When Cd12Si23C23 (space group P3m1, trigonal) (wavelength: 450, thickness: 10) is calculated with DFT-PBEsol, the lowest plasma energy ħω_p over all polarisations is 0.00 eV, the principal plasma energy ratio ħω_p,mid/ħω_p,max is 1, the reflectance R at λ = 450 nm is 33 %, the −Re(ε)/Im(ε) at a wavelength of 450 nm is 0.30, the L* is 81 and the a* (CIE 1976 L*a*b*) is 1.
When MgRhH (space group I4/mmm, tetragonal) is calculated with DFT (r2SCAN), the unscreened plasma frequency ωp from the r²SCAN functional is 3.74 eV, the line resistivity at 8 nm linewidth and 300 K (square cross-section, r2SCAN) is 20.7 uOhm cm, the ρph(77 K) from Ziman's formula with r2SCAN is 1.20 uOhm cm, the r2SCAN phonon-limited TCR at room temperature is 0.428 % per K, the electron transport lifetime τtr at room temperature (Drude model, r2SCAN) is 33.6 fs and the ratio of the resistivity along the least conductive direction to that along the most conductive is 1.86.
When CaY3Te4 (space group Pm-3m) is calculated with DFT (r2SCAN), the mass per unit volume is 5.69 g cm⁻³, the decomposition energy (negative if stable) is 33 meV per atom, the E_coh is 4.55 eV per atom and the density of states at the Fermi energy is 0.50 per eV per atom.
We ran DFT (r2SCAN) on Li4Pd2HF (space group P-6m2, hexagonal) and found that its volume is 11.0 Å^3/atom.
When ZnP4 (space group P21/c, monoclinic) is calculated with r2SCAN+rVV10, the magnetization M is 0.00 μB per atom.
We ran r2SCAN+D4 on Li3(OH)2I (space group Cmcm) and found that its E_f is -1.58 eV per atom.
We ran Boltzmann equation in PET-MAD, on a structure that the potential relaxed and DFT didn't on CsAgHg3O4 (space group P2/c, monoclinic) (temperature: 300) and found that its average phonon thermal conductivity at room temperature from Boltzmann transport with an ML potential is 0.54 W/mK, its BTE-calculated κ_latt in the direction of easiest heat flow at room temperature (ML interatomic potential) is 0.61 W/mK, its lattice thermal conductivity along the least conductive direction at room temperature (BTE, machine-learned potential) is 0.42 W/mK, its ratio of largest to smallest principal lattice thermal conductivity at room temperature from the phonon Boltzmann equation with a machine-learnt potential is 1.44, its isotropic average of κl at room temperature in the absence of isotopic disorder (MLFF-based Boltzmann transport calculation) is 0.54 W/mK and its mean relative phonon linewidth at room temperature (BTE, machine-learning potential) is 4.9 %.
We ran PBEsol, from the optical spectrum on AuGa5 (space group I4/mcm, tetragonal) (wavelength: 633, thickness: 10) and found that its plasma frequency ωp of the free electrons is 6.07 eV.
We ran DFT (r2SCAN) on Ca2Mg(BO3)2 (space group C2/m, monoclinic) and found that its mass per unit volume is 3.24 g cm⁻³, its decomposition energy (negative if stable) is 7 meV per atom and its E_coh is 6.26 eV per atom.
When FeSi-type ZrSb is calculated with r2SCAN+rVV10, the calculated band gap is 0.00 eV.
When Li2AgAs (space group Cmcm) is calculated with DFT (r2SCAN), the electronic part of the relative permittivity (εel) is 16.08.
When Nb2C (space group P-3m1) is calculated with DFT (r2SCAN), the phonon-limited resistivity at room temperature along the most conductive direction (r2SCAN) is 20.81 uOhm cm.
We ran DFT-PBE on C15 NaPt2 and found that its mass per unit volume is 12.61 g cm⁻³, its decomposition energy (negative if stable) is -221 meV per atom, its E_coh is 4.41 eV per atom and its density of states at the Fermi energy is 0.37 per eV per atom.
We ran r2SCAN+rVV10 on Cs4AuBi3 (space group C2, monoclinic) (without spin polarization) and found that its calculated band gap is 0.37 eV.
We ran r2SCAN+rVV10 on SrCaTi2O6 (space group Pmn21, orthorhombic) and found that its mass per unit volume is 4.62 g cm⁻³, its decomposition energy (negative if stable) is 14 meV per atom and its E_coh is 6.61 eV per atom.
When PbTeO3 (space group P21/m) is calculated with DFT-PBE, the E_f is -1.08 eV per atom.